orthorhombic Cd2AsN3 (space group Cmc21)
functional: HSE06
density: 6.732 g/cm³
mean distance to the nearest neighbour: 1.934 Å
lattice constant a: 10.38 Å
lattice constant b: 6.079 Å
lattice constant c: 5.345 Å
mean distance from the Cd site to its 4 nearest neighbours: 2.269 Å